Sb2Te3, two-dimensional (2D) nanosheet | PBEsol | ionization potential: 4.94 eV
SnGeTe2, sheet | rev-vdW-DF2 | ionization potential: 4.65 eV